First-principles data

RbLiCdO2 (space group P3m1, #156) by DD-RSH-CAM+SOC → calculated band gap 4.12 eV
RbNaZnO2 (space group C2/c, #15) by optB88-vdW → calculated band gap 1.92 eV
Ta2W4Mo (space group R-3m, #166), +1.6% uniaxial strain along [0001], other dimensions held by HSE → calculated band gap 0.00 eV
Cd2AuZn3 (space group R-3m) by HSE → calculated band gap 0.00 eV